## monoclinic Sr2LuBiO6 in C2/m, neutral interstitial Sr, periodic cell with 30 atoms
MN15 results
theoretical energy separation between the highest filled and lowest empty states: 3.397 eV

## monoclinic SnSi4 in C2/c, Bi replacing Si (site 2 of 4), 1 in every 24 substituted
optPBE-vdW results
theoretical energy separation between the highest filled and lowest empty states: 0.000 eV